Simulation summary

DFT (r2SCAN) run on orthorhombic BiNbO4 [Cmc21, orthorhombic], +2% uniaxial deformation along [010], cell otherwise fixed finished: hole effective mass (harmonic mean over directions) = 1.480 m₀, E_strained − E_unstrained = 1.625 meV atom⁻¹, uniaxial normal stress (compression negative) = 2.302 GPa
SCAN+rVV10 run on YVO4 [I41/amd], -2% biaxial strain in the (100) plane finished: hole effective mass (harmonic mean over directions) = 4.292 m₀